Computed values

transition-state theory on r²SCAN+rVV10 gives the reaction Mo(PhEt)2 → C16H19Mo* + H* (by C-H scission; Mo(PhEt)2 = bis(ethylbenzene)molybdenum) at a full inhibitor layer of butylphosphonic acid (bound by BuPO3H2 → PC4H10O3* + ½ H2; 5.4 per nm²) on bare W(110) (1.48 nm² cell, gas at 10 Pa) (remark: not checked against measurements; from a constrained structure, not a true saddle; the final products' energy is unknown; with estimated vibrations) a log10(r_net / s⁻¹) per site at 150 °C, competing reactions neglected of -77.2, a log10(r_net / s⁻¹) per site at 250 °C, competing reactions neglected of -63.0 and a log10(r_net / s⁻¹) per site at 350 °C, competing reactions neglected of -53.3.

HSE06 predicts that Na substituting for Sn in free-standing monolayer 1T-SnS2 (remark: the same atoms are lower as another defect; a lower bound, as the guest's own compounds aren't counted; not checked against measurements) has an E^f(q = 0) at the Sn-rich limit, Na chemical potential set by bulk bcc Na of 2.04 eV and an E^f(q = 0) at the S-rich limit, Na chemical potential set by bulk bcc Na of 0.68 eV.

r²SCAN+rVV10 gives Pca2₁ HfO2 with 6.25% Mg on cation sites, compensated by vacancies on 3.12% of O sites (stress-free, one quasi-random Hf30Mg2O62 cell, uniform polarization reversal through the tetragonal structure) (remark: the tetragonal structure is distorted) a mean anion displacement relative to the cations of 0.505 Å and a path-averaged dynamical charge of the anion of -1.96 e.

r²SCAN+rVV10 gives 3-hexyne adsorbed on amorphous SiO2 with 2.1 OSiMe3 and 2.1 OH per nm² (coverage 0.69 per nm², reacted: C7H13 (with CH3 from the surface, on Si)) (remark: not checked against measurements; one small patch, and a learned potential made the glass; the surface is metastable, as it has a lower form; other products may be lower) a reaction energy for chemisorption from the gas, with reaction at the surface (negative = exothermic) of -1.59 eV.

HSE06 predicts that an O vacancy close to the interface between SiO2 and the underlying Si3N4 (5.1 Å into the amorphous SiO2 from interface 1, at a site bonded to 2 Si) (remark: one site in one model; a metastable level; includes a wider rearrangement of the stack; this method missed its lab check; includes rebonding) has a Franck–Condon (vertical) transition level from charge +1 to 0, above Ev of a-Si3N4 of 4.10 eV, a lattice relaxation energy following the vertical +1 → 0 transition of 3.11 eV and a 1D configuration coordinate offset ΔQ, charge states +1/0 of 18.0 amu^½ Å.

PBEsol gives tetragonal P42/nmc ZrO2 with Ca substituting 3.12% of the cation sites and charge-compensating vacancies on 1.56% of the O sites (clamped to the polar phase's (111) plane at -2% biaxial strain, in its own lowest orientation, one quasi-random Zr31CaO63 cell) (remark: the same calculation in r2SCAN+rVV10 missed its lab check) an energy referenced to the polar Pca21 film of -7.9 meV per formula unit.

PBEsol on HSE06 geometries gives a substitutional selenium atom (Se_Si) in diamond cubic Si (space group Fd-3m, No. 227) (charge +1, spin 1/2, about Td symmetry, nucleus: Si with 4 Si at 2.35 to 2.36 Å, 3.86 Å from the atom with the most spin, mean of 12 alike) (remark: the isotropic part lacks core polarization) an A_iso(²⁹Si) of -2.81 MHz and an anisotropic ²⁹Si hyperfine constant b (A∥ = a + 2b) of -0.45 MHz.

LDA predicts that wurtzite AlN with 25% Sr and 25% Zr on the cation sublattice (stress-free, one quasi-random Al24Sr12Zr12N48 cell) (remark: the same calculation in r2SCAN+rVV10 missed its lab check) has an ε∞ perpendicular to c of 6.26 and an electronic dielectric constant along [0001] of 6.36.

RPBE gives C at the symmetric [1-100] tilt grain boundary with (11-24) boundary plane in hcp Ru (one solute atom per 0.65 nm²) (remark: only its sign in r2SCAN was checked against measurements) a Rice-Wang change in work of separation per solute atom, solute at its most stable site on either fracture surface (negative if embrittling) of -0.42 eV.

ωB97M-V without VV10//ωB97X-D3(BJ) gives gaseous AgCl(CO) (name: carbonylchlorosilver) a total dipole moment of 6.28 D.

r²SCAN+rVV10//rev-vdW-DF2 gives decomposition of adsorbed CCHCHCC to adsorbed CHCC and adsorbed CHC on the Mo(111) surface (remark: the same calculation in rev-vdW-DF2 missed its lab check; a much lower path may exist) a reaction barrier measured from the adsorbed reactant of 1.13 eV.

optB86b-vdW gives an antiparallel bilayer of PtSe2 in AbC AcB stacking (at +4% biaxial strain, sites lettered from the bottom, anions in capitals) (remark: not checked against measurements) a calculated band gap of 0.35 eV.

LAK on r²SCAN geometries predicts that an O atom (bonded to 2 In and 1 Ga; 2.95 Å from the defect) at interstitial H (charge -1; as H on metal; nearest metals In at 1.9 Å, In at 2.0 Å, Zn at 2.2 Å, Ga at 3.2 Å and Zn at 3.3 Å) in underdense amorphous InGaZnO4 of density 5.53 g/cm³ (remark: such values missed their lab check; a learned potential made the glass; usually not the lowest form at this charge) has a C_Q(¹⁷O) of 6.03 MHz.

r²SCAN + T-matrix and Boltzmann transport predicts that Mn on Ga's site in zinc-blende GaAs (space group F-43m) (charge -1, 5 unpaired electrons, no free-carrier scattering, 1e20 defects/cm³) (remark: this method missed its lab check on dopants that give free carriers; the defect's scattering is probably a little low; leaves out scattering by the defect's spin or reorientation) has an avg. phonon-defect scattering rate (ΔIFC only, f = 0.5 THz) of 0.022 ns⁻¹, an avg. phonon-defect scattering rate (ΔIFC only, f = 1 THz) of 0.46 ns⁻¹, an avg. phonon-defect scattering rate (ΔIFC only, f = 1.5 THz) of 5.0 ns⁻¹, an avg. phonon-defect scattering rate (ΔIFC only, f = 2 THz) of 42 ns⁻¹, an avg. phonon-defect scattering rate (ΔIFC only, f = 3 THz) of 30 ns⁻¹ and an avg. phonon-defect scattering rate (ΔIFC only, f = 4 THz) of 2.3 ns⁻¹.

r2SCAN gives amorphous indium gallium zinc oxide (In:Ga:Zn = 1:1:2 in atomic ratio) with interstitial oxygen (at a site where it rests at charge 0 as a peroxide ion, with O bonded to Ga at 1.89 Å, Ga at 1.97 Å, and O bonded to Zn at 2.10 Å, In at 2.14 Å) (remark: a learned potential made the glass; not checked against measurements, and a related check on crystals missed; a single hole may be bound too weakly; one site in one model; includes a lasting rearrangement of the glass) a defect correlation energy U_eff of -0.38 eV.

r²SCAN+rVV10 gives Pca2₁ ZrO2 with 3.12% Ba on cation sites, compensated by vacancies on 1.56% of O sites ((001) film at -3% biaxial strain, one quasi-random Zr31BaO63 cell) an average volume per cation of 32.87 Å^3, a mean polar off-site displacement of the anion sublattice from fluorite of 0.322 Å and a mean of the two in-plane normal stresses (positive in tension) of -13.9 GPa.

DD-r²SCAN gives a vacant silicon site (Va_Si) in zinc-blende SiGe (an ordered alloy, net spin 2 μB at charge 0 and 3 μB at charge -1, in a metastable form at charge 0) (remark: the spin is unsure; such values missed their lab check) a relaxation energy in charge state 0, from the equilibrium geometry of charge state -1 of 0.07 eV, a SHR in charge state 0, from the geometry of charge state -1 of 7.3, a ħΩ (charge 0, 0/-1 configuration coordinate) of 10 meV, a relaxation energy in charge state -1, from the equilibrium geometry of charge state 0 of 0.11 eV, a SHR in charge state -1, from the geometry of charge state 0 of 9.4 and a ħΩ (charge -1, 0/-1 configuration coordinate) of 11 meV.

harmonic transition-state theory on RPBE//rev-vdW-DF2 predicts that the reaction SiH2Cl* → SiH2* + Cl* on Si-terminated HfSi(210) (axes b < c < a) has a 200 °C forward rate constant, log10(k/s⁻¹) of 12.5, a 300 °C forward rate constant, log10(k/s⁻¹) of 12.6, a 400 °C forward rate constant, log10(k/s⁻¹) of 12.6 and a log₁₀(k_−1/s⁻¹), reverse step, per site with θ = 1 for each reacting adsorbate, T = 300 °C of 8.0.

RPBE gives phosphorus at the coincidence-lattice interface of rhodium (111) with the nitrogen-terminated (111) face of TiN (one solute atom per 1.00 nm², matched at 16:13 surface cells, rotated by 13.9°, TiN strained by -0.4% and -0.4%) (remark: the same calculation in r2SCAN missed its lab check; an idealized interface, with no sites tried inside the TiN) an effect of solute on work of separation, per solute atom, Rice-Wang (positive = cohesion-enhancing, negative = embrittling), TiN-side fracture surface carrying the solute of -0.10 eV.

LAK ΔSCF on r²SCAN geometries gives a Zn atom (neighbours O at 1.89, 1.90, 1.95 and 1.98 Å; nearest metal Zn at 2.70 Å; 2.35 Å from the defect) at an O vacancy (charge +2; the missing O was bonded to 2 In and 1 Zn; nearest metals In at 2.2 Å, Zn at 2.4 Å, In at 2.4 Å, In at 3.1 Å and Zn at 3.2 Å) in amorphous InGaZnO_x (In/Ga/Zn molar ratio 2/1/1) (remark: not checked against measurements; a learned potential made the glass; without the cell's charged background, about 0.2 eV higher per unit of positive charge) a Zn 2p core-level binding energy shift relative to the Zn average in the defect-free film of 0.10 eV.

binary-encounter-Bethe (BEB) theory on Hartree-Fock orbitals with an ωB97M-V threshold predicts that gaseous SiCl3(dmp) (name: trichloro(3-dimethylaminopropyl)silane) (remark: not checked against measurements) has an electron-impact ionisation rate coefficient for Maxwellian electrons at kT = 2 eV of 4.8e-16 m³/s, an electron-impact ionisation rate coefficient for Maxwellian electrons at kT = 3 eV of 4.2e-15 m³/s, an electron-impact ionisation rate coefficient for Maxwellian electrons at kT = 5 eV of 3e-14 m³/s and an electron-impact ionisation rate coefficient for Maxwellian electrons at kT = 10 eV of 1.7e-13 m³/s.

r2SCAN predicts that monoclinic (P21/c) Hf0.5Zr0.5O2 with Ga on 6.25% of the cation sites and compensating vacancies on 1.56% of the O sites (clamped to the polar phase's (001) plane at +1% biaxial strain, in its own lowest orientation, one quasi-random Hf15Zr15Ga2O63 cell) (remark: not checked against measurements) has an energy referenced to the polar Pca21 film of -50.6 meV per formula unit.

HISS predicts that a C vacancy near the interface of SiO2 on 4H-SiC(1-100) (5.6 Å into the 4H-SiC from interface 1, at a site bonded to 4 Si) (remark: one site in one model; the same calculation in HSE06 missed its lab check) has a thermodynamic charge-state transition energy (+2/+1) measured from the valence band top of 4H-SiC of 1.80 eV and a thermodynamic charge-state transition energy (+1/0) measured from the valence band top of 4H-SiC of 2.04 eV.

PBE0-D3(BJ)//ωB97X-D3(BJ) predicts that the gas-phase abstraction Ru(PhEt)(chd) + H → Ru(cyclo[C(CHCH3)CHCHCHCHCH])(chd) + H2 (PhEt: ethylbenzene, chd: 1,3-cyclohexadiene) (remark: the same calculation in ωB97M-V missed its lab check on transition metals' reaction enthalpies) has an enthalpy change of the reaction at 298 K of -56.4 kJ/mol.

HSE06 on r²SCAN geometries predicts that an O atom (bonded to 1 In and 3 Zn; 3.69 Å from the defect) at interstitial H (charge +1; as a hydroxyl; nearest metals Zn at 2.3 Å, Zn at 2.4 Å, Zn at 2.4 Å, Zn at 2.5 Å and Zn at 2.9 Å) in amorphous In-Zn-O with In:Zn = 1:5 (remark: such values missed their lab check; a learned potential made the glass; includes a lasting rearrangement of the glass) has a C_Q(¹⁷O) of 2.99 MHz.

HISS predicts that an O vacancy near the interface of amorphous Al2O3 on amorphous InGaZn4O7 (0.4 Å into the amorphous Al2O3 from interface 2, at a site bonded to 2 Al + 1 In) (remark: one site in one model; a nearby site is lower; a lower state of another sort isn't counted; includes a wider rearrangement of the stack; not converged with the cell's size; an unsure charge correction; a lower structure may be missing; the same calculation in HSE06 missed its lab check) has an effective correlation energy U for defect charge q = +1 of -1.94 eV.

transition-state theory on HSE06-D3(BJ)//r²SCAN+rVV10 predicts that the reaction OH* + EtSH → SEt* + H2O (EtSH = ethanethiol) on amorphous HfO2 with 6.7 OH per nm² (1.19 nm² cell, gas at 10 Pa) (remark: r2SCAN+rVV10 missed its lab check on sticking probabilities; an approximate top, which may be no true saddle; one patch of a glass that a learned potential made) has an Arrhenius activation energy of the reaction from the adsorbed state at 250 °C of 0.34 eV, a base-10 logarithm of the unimolecular rate constant from the adsorbed state in s⁻¹ at 250 °C of 8.9, a log10 kr (reverse reaction, kr in s⁻¹) at 250 °C of 10.6 and a log10 of the probability of reaction per gas-surface collision at 250 °C of -0.4.

LC-ωPBE predicts that a three-Ga-backed N dangling-bond trap near the Al2O3-on-GaN(0001) interface (1.1 Å into the GaN from interface 2, the N face, (000-1), of GaN against Al2O3, total charge 0, reaction: among the atoms of N• + H2, a step that breaks N-H and forms N-H) (remark: one path at one site in one model; a more direct path may be much lower; the dangling bond's spin starts on another atom; not checked against measurements) has a forward reaction barrier of 0.66 eV and a reverse barrier of 0.66 eV.

rev-vdW-DF2 predicts that a single Si adatom on bare tetragonal W2N(001), of the β-Mo2N type (remark: not checked against measurements; the surface is metastable, as it has a lower form) has an Eb of the adatom relative to the free atom (negative = bound) of -5.857 eV.

RPBE predicts that a single Rh adatom at an A step (with a square microfacet), with In in every second site of its edge, of Rh(111) (remark: the same calculation in r2SCAN+rVV10 missed its lab check on metal adatoms; the added element's arrangement is assumed) has a ΔE_ads at the bottom of the step, from the free atom (negative for exothermic adsorption) of -4.629 eV.

r²SCAN+rVV10 gives the reaction Ru(tmm)(CO)3 → Ru(tmm)(CO)2* + CO* (Ru(tmm)(CO)3 = tricarbonyl(trimethylenemethane)ruthenium) at a full inhibitor layer of aniline (bound by aniline → aniline*; 1.8 per nm²) on bare Pt(111) (1.67 nm² cell) (remark: not checked against measurements; the inhibitors move aside, over an unknown barrier; the top may be a constrained point on the way into the layer) an ETS − E(separated reactants) of -0.32 eV and a change in transition-state energy due to the inhibitor (inhibited − uninhibited, most favorable site on each) of 3.38 eV.

LAK + Boltzmann transport gives fcc Ir(110) roughened by 0.5 monolayer of its own atoms on random lattice sites (mean of 2 samples, 125 Å² surface cell) (remark: the same calculation in r2SCAN missed its lab check) a degree of diffuse electron scattering, 1 - p (0 when purely specular) of 0.823, a current-direction-averaged slope of film resistivity versus inverse thickness per surface, thick-film limit of 5.83 μΩ cm nm, a thickness-normalized surface resistivity contribution, Δρ·t per surface, thick film, [1-10] current direction of 4.56 μΩ cm nm and a thickness-normalized surface resistivity contribution, Δρ·t per surface, thick film, [001] current direction of 7.10 μΩ cm nm.